Computed values

crystal & space group & case & functional & remark & result \\
\hline
LuAuAg & I4mm & - & PBEsol & - & calculated bandgap 0.00 eV \\
cubic Xe & Im$\bar{3}$m, No. 229 & P = 1 GPa & r2SCAN+D4 & - & median optical transition energy 10.60 eV \\
monoclinic LiTlO & C2/m, No. 12 & - & RPA@r2SCAN & - & E$_{form}$ -1.25 eV/atom \\
cubic Gd$_3$FeIn & Pm$\bar{3}$m, No. 221 & - & PET-OMat-S (machine-learned potential) & without LO-TO splitting & top zone-centre optical mode 118 1/cm \\
MnIr2Sn4 & R-3m & - & BEEF-vdW & not the ground state & E$_{form}$ -0.05 eV/atom \\
Hg2SnS2Te & I4/mmm & at 4.5 GPa & LDA & - & DOS near E$_F$ (about ±0.2 eV) 0.302 states/eV per atom \\
hexagonal Zr$_6$ZnBi$_2$ & P$\bar{6}$2m, No. 189 & - & PBEsol & without LO-TO splitting & top zone-centre optical mode 253 1/cm \\
monoclinic H$_4$NiO$_2$F$_2$ & C2/m, No. 12 & - & r2SCAN+rVV10 & - & maximum local spin moment 1.752 Bohr magnetons \\
trigonal Mg$_6$Ni$_2$Ag & P$\bar{3}$m1, No. 164 & - & r2SCAN & - & DOS near E$_F$ (about ±0.2 eV) 0.448 states/eV per atom \\
monoclinic AgCd$_2$GaS$_4$ & Pm, No. 6 & - & optB88-vdW & doubtful: it includes the strain energy of another functional's geometry & E$_{form}$ -0.60 eV/atom \\
triclinic RuCo$_3$NiAg$_3$ & P1, No. 1 & P1 site ordering, fraction of unlike pairs = 43% & HSE06 & doubtful: it includes the strain energy of another functional's geometry & E$_{form}$ 0.26 eV/atom \\
orthorhombic Ti$_5$Ni$_3$Pd$_3$Al & Imm2, No. 44 & P = 6 GPa & PBEsol & - & mean atomic volume 13.4 Å³ per atom \\
hexagonal WMo$_3$Se$_8$ & P$\bar{6}$m2, No. 187 & biaxially strained by -1% in the (0001) plane & rev-vdW-DF2 & - & effective mass of electrons 0.52 m_0 \\
orthorhombic BeZn$_2$SeTe$_2$ & Imm2, No. 44 & - & HSE06 & - & calculated lowest direct bandgap 2.484 eV \\
tetragonal CrPd6Rh & #123 & - & r2SCAN & doubtful & mean atomic volume 14.7 Å³ per atom \\
hexagonal TiMoPbC & P6$_3$mc, No. 186 & - & PET-OMat-S (machine-learned potential) & - & mean atomic volume 15.7 Å³ per atom \\